Simulation summary

GGA-PBEsol predicts that MnNi3Al2 (P4/mmm) (remark: without LO-TO splitting) has a highest-frequency Γ mode without LO–TO splitting of 343 cm-1.
MACE-MPA-0 (machine-learned potential) predicts that NbHf2SiC4 (No. 156) (remark: without LO-TO splitting) has a highest-frequency Γ mode without LO–TO splitting of 555 cm-1.